formula	space group	lab value	functional	result
Ba2AcBiO6	R-3	-	hybrid DFT (HSE06)	theoretical direct band gap 3.91 eV
HfTaC	R-3m	-	rev-vdW-DF2	average volume per atom 14.9 Å³ per atom
thortveitite-type Sc2Ge2O7	-	-	DFT (PBE)	average volume per atom 12.8 Å³ per atom
TlCl	I41/amd	-	r2SCAN+rVV10	magnetic moment per atom 0.00 μ_B/atom
Li10Ti2Ag7	I4/mmm	-	DFT (r2SCAN)	E_form -0.11 eV/atom
CsTmO2	P63/mmc	-	DFT (r2SCAN)	ρ 7.80 g/cm^3; energy relative to competing phases -11 meV per atom
KMn2CuSb2	I41md	-	DFT (r2SCAN)	max. AM spin splitting 0.44 eV; average altermagnetic spin splitting 0.112 eV; altermagnetic (AM) stabilisation energy ΔE = min(E_non-AM) − min(EAM) 3.8 meV per magnetic atom
NaNiF4	I4/mcm	-	r2SCAN+U	E_form -2.23 eV/atom
CoPdO4	Fdd2	-	DFT (r2SCAN)	average volume per atom 9.4 Å³ per atom
Mo3Se3Cl	R-3	-	r2SCAN+rVV10	magnetic moment per atom 0.00 μ_B/atom
PrRe2B6	Immm	-	DFT (PBE)	E_form -0.36 eV/atom
Rb2AgIrCl6	Fm-3m	-	hybrid DFT (HSE06)	theoretical band-gap energy 2.20 eV
Y6Fe9Co4Sb	I4/mcm	-	DFT (r2SCAN)	ρ 6.41 g/cm^3; energy relative to competing phases 34 meV per atom; atomisation energy per atom 4.63 eV/atom; total DOS at the Fermi energy 0.57 per eV per atom
Li4OsO5	C2/c	-	DFT (r2SCAN)	E_form -1.82 eV/atom
EuCdSi	P63mc	-	DFT (r2SCAN)	average volume per atom 23.9 Å³ per atom
Ag3F8	Cmce	-	DFT (r2SCAN)	ρ 5.35 g/cm^3; energy relative to competing phases 29 meV per atom; total DOS at the Fermi energy 0.17 per eV per atom
LiCr2O4	Fd-3m	-	r2SCAN+U	average volume per atom 9.9 Å³ per atom
Th2Fe11Co6	R-3m	-	DFT (r2SCAN)	magnetic moment per atom 1.99 μ_B/atom
B1 BaO	-	density 6.09 g/cm³ (halite, calculated from molar volume), cohesive energy 983 kJ/mol (298 K, standard enthalpy of atomisation)	r2SCAN+rVV10	ρ 6.06 g/cm^3; atomisation energy per atom 5.37 eV/atom
LiMnAs	P4/nmm	-	r2SCAN+rVV10	E_form -0.70 eV/atom
KMn(SO4)2	C2/m	-	r2SCAN+U	ρ 2.83 g/cm^3
Li4TiO4	P4/nmm	-	a learned potential, on a structure that the potential relaxed and DFT didn't	V_MLIP (MLIP-relaxed geometry, not DFT-relaxed) 10.48 Å³ per atom; ΔEf with both energy and relaxation from an ML potential instead of DFT -2.207 eV/atom; MLIP energy above competing phases (MLIP-relaxed structure, no DFT relaxation) 420 meV per atom
zinc-blende BP	F-43m	refractive index 3.1 (zincblende, 300 K)	r2SCAN, on the structure from r2SCAN, of the electrons alone	r2SCAN refractive index 2.957; Δn (r2SCAN) 0.000
Ca2SiSe4	Pnma	-	r2SCANh	average volume per atom 28.4 Å³ per atom
KTcO(PO4)	Pnma	-	DFT (r2SCAN)	largest atom-resolved magnetic moment 1.29 Bohr magnetons; saturation magnetisation μ_0M_s 0.00 T; energy of the lowest non-ferromagnetic order relative to the ferromagnetic state -418 meV per magnetic atom
AuTiS2	R-3m	-	DFT (r2SCAN)	ρ 6.80 g/cm^3; atomisation energy per atom 4.57 eV/atom; total DOS at the Fermi energy 0.405 per eV per atom
Rb2VO(P2O7)	Pnma	-	r2SCAN+U	E_form -2.56 eV/atom
Pb2CdTeO6	P21/c	-	DFT (PBE)	E_form -1.08 eV/atom
CoWOF6	Cm	-	DFT (PBE)	average volume per atom 15.5 Å³ per atom
Cr2MnC	Pnma	-	DFT (PBE)	magnetic moment per atom 0.00 μ_B/atom
Li2RuF6	P42/mnm	-	DFT (r2SCAN)	largest atom-resolved magnetic moment 1.17 Bohr magnetons; saturation magnetisation μ_0M_s 0.00 T; energy of the lowest non-ferromagnetic order relative to the ferromagnetic state -1 meV per magnetic atom
AlCrSbO6	P312	-	r2SCAN+U	theoretical band-gap energy 0.36 eV